Computed values

CH2CCHC adsorbed on Ru(0001) with an O precoverage of 9.8 nm⁻², 1.02 nm² cell; RPBE//rev-vdW-DF2 (remark: the same calculation in rev-vdW-DF2 missed its lab check on clean surfaces; the layer rearranges into a higher form than its reference, and a lower one may exist); formation energy referenced to gas-phase CH4 and H2 6.68 eV; E_ads − E_ads(clean surface), positive if weaker 1.84 eV